Computed values

## rhombohedral GaPtBa₂(112̄0) surface (R3m), 9.0 Å thick
DFT-PBEsol results
density of states within about 0.2 eV of the Fermi level: 0.825 states/eV per atom

## rhombohedral CuAg₃(112̄0) surface (R3̄m), 7.0 Å thick
MS-B86bl results
density of states within about 0.2 eV of the Fermi level: 0.272 states/eV per atom

## tetragonal Rh₅Fe₄Mg(110) surface (P4/mmm), 6.3 Å thick
DFT (LDA) results
density of states within about 0.2 eV of the Fermi level: 0.950 states/eV per atom
spin polarisation near the Fermi level: -13.71 %
largest spin moment on one atom: 3.161 μB

## tetragonal Ir₈Mo (I4/mmm)
DFT-r2SCAN results
density of states within about 0.2 eV of the Fermi level: 0.737 states/eV per atom

## hexagonal Al₂Pd₄YCa(112̄0) surface (P6̄m2), 8.6 Å thick
mBEEF results
density of states within about 0.2 eV of the Fermi level: 0.493 states/eV per atom

## Al2B3As3Sb2 (Imm2)
DFT-PBEsol results
density of states within about 0.2 eV of the Fermi level: 0.219 states/eV per atom

## orthorhombic Ga₂CaSr₂Ge₂ (Immm)
r2SCAN+SOC results
density of states within about 0.2 eV of the Fermi level: 0.257 states/eV per atom

## TaMoS2Se2 (P2/m), sheet, 2 layers
rVV10 results
density of states within about 0.2 eV of the Fermi level: 0.603 states/eV per atom

## rhombohedral Ni₂Ru₅(112̄0) surface (R3̄m), 4.0 Å thick
DFT-PBEsol results
density of states within about 0.2 eV of the Fermi level: 1.434 states/eV per atom

## Ni₂Mo, (001)-oriented film, ~11 Å thick, outermost Ni replaced by Si
DFT-PBEsol results
density of states within about 0.2 eV of the Fermi level: 0.677 states/eV per atom

## hexagonal ZnLi₂Si (P6₃/mmc)
DFT-PBEsol results
density of states within about 0.2 eV of the Fermi level: 0.088 states/eV per atom

## Sc2BiSe (R-3m)
DFT-HSE06 results
density of states within about 0.2 eV of the Fermi level: 0.406 states/eV per atom
mean Fermi velocity: 5.492 10⁵ m/s